Formula; Symmetry; System; Method; Remark; Result
β-Si3N4(10-10) with 4.5 × 10¹⁴ NH2/cm² and 4.5 × 10¹⁴ NH/cm²; -; "etch step (*N)2Si(OH)2 + H2O(g) → (*N)Si(OH)3 + *NH (H2O breaking the Si-N back bond; once the site has reacted with 1 H2O), cell area 1.32 nm²"; rev-vdW-DF2//r²SCAN+rVV10; "r2SCAN+rVV10 missed its lab check on barriers; a lower path may exist"; "E(TS) − E(adsorbed reactants) 2.17 eV; barrier height relative to the separated reactants 1.55 eV; reverse barrier 1.66 eV"
tantalum nitride (TaN); #187; cleavage along a (10-10) plane doped with P at N sites, WC-type structure, 2.95 P per nm² or 1 per 4 primitive cells of the plane, neutral cell, cut between atomic planes 1.70 Å apart, with N outermost on one side and Ta on the other, with P on the relaxed surface after cleaving; r2SCAN meta-GGA; "r2SCAN probably overstates the clean faces' magnetism; the clean faces are a reconstruction, which may need heat to form"; E_vac − EF (of the face with P, on the side cut with Ta outermost) 4.59 eV
baddeleyite (ZrO2); -; carbon at the oxygen position neighboring yttrium at the zirconium position, charge +2, spin 1/2, on the O site with 3 Zr at a mean 2.09 Å, about C1 symmetry, nucleus: Y with 6 O at 2.15 to 2.30 Å and 1 C at 2.67 Å, part of the defect, 2.67 Å from the atom with the most spin; r²SCAN on HSE06 geometries; the isotropic part lacks core polarization; "isotropic hyperfine constant a of yttrium-89 1.97 MHz; anisotropic ⁸⁹Y hyperfine parameter b (A∥ = a + 2b) -0.27 MHz"
RuCl2(CO)3(a) → RuCl2(CO)2(a) + CO(a) on boron-precovered ruthenium (0001) at 23.6 B nm⁻²; -; supercell area of 1.02 nm²; rev-vdW-DF2; "the layer has a lower arrangement that the search missed; the barrier may be too high, as the path starts above the reactants' lowest state; the saddle has no imaginary mode on a rigid slab; the search may have missed a lower arrangement of the layer; a lower path, on which other bonds change too, may exist"; "length of the breaking Ru-C bond in the transition state 2.70 Å; transition-state net Bader charge of the adsorbate -1.38 e; ZPVE correction to the forward barrier height -0.03 eV"
zinc-blende CdTe; #216; tellurium monovacancy, lowest-energy configuration for each charge state; DD-r²SCAN; not checked against measurements; "relaxation volume at charge +2, Fermi level at the top of the valence band 36.8 Å³; relaxation volume at charge +2, Fermi level at the bottom of the conduction band 63.6 Å³; slope of defect formation energy vs. (001) biaxial tensile strain, charge state +2, Fermi level at VBM -64 meV/%; rate of change of formation energy with axial tensile strain, stress applied along [110] only, charge +2, electron chemical potential at the valence band maximum -32 meV/%"
the fourth transition state in the aqueous cleavage of the Ti-N bond of Ti(OOH)(OH)2-NHTi(OH)3 (a cluster model of titanium nitride in peroxide) by H2O2 (keeping its O-O bond); -; "3 further explicit waters, etchant at 1 mol/L, a path on which the metal first binds the new group; at this point: Ti-N breaks"; B3LYP-D4/C-PCM; the vibrations don't confirm a saddle; "Ti(central)–N(leaving) bond length 3.243 Å; imaginary frequency magnitude 21 cm⁻¹"
a-InGaZnO (In:Ga:Zn = 2:1:3); -; "Ga atom (bonded to 4 O; 3.58 Å from the defect) at an O vacancy (charge 0; the missing O was bonded to 1 Ga and 3 Zn; nearest metals Ga at 1.6 Å, Zn at 1.7 Å, Zn at 1.9 Å, Zn at 2.4 Å and Zn at 3.4 Å)"; LAK on r²SCAN geometries; "such values missed their lab check; a learned potential made the glass"; ⁷¹Ga QCC (C_Q) 5.2 MHz
In-Ga-O in the amorphous phase (In:Ga at. ratio 1:1); -; In atom (bonded to 5 O at 2.06 to 2.18 Å), pristine structure from quench run 6; LAK on r²SCAN geometries; "such values missed their lab check, which had only other elements; a learned potential made the glass"; ¹¹⁵In quadrupole coupling C_Q (eQV_zz/h) 415 MHz